Computed values

formula; case; theory; remark; ionisation energy (mean of both faces) [eV]; EA (average of both surfaces) [eV]; calculated band gap Eg (counting any surface states) [eV]
isolated slab with 5 metal-atom layers built from bulk antipolar Pbca HfO2 in the (211) orientation; hkl for a 10.0 × 5.2 × 5.0 Å cell, adsorbate-free, in-plane cell optimized, areas quoted as cleaved; one-shot HSE06 on r2SCAN+rVV10 orbitals and geometries; "not checked against measurements; the k-mesh can miss a band edge"; 7.89; 2.33; 5.6